{"compound": "InGaAsSb(110)", "space_group": "P2221", "system": "13.0 Å thick film", "method": "HSE06", "calculated minimum direct energy gap [eV]": 1.118}